{"compound": "monoclinic Co4PtNi8 (100)", "space_group": "C2/m, monoclinic", "system": "thickness t = 11.7 Å", "method": "PBEsol", "work function φ [eV]": 4.6}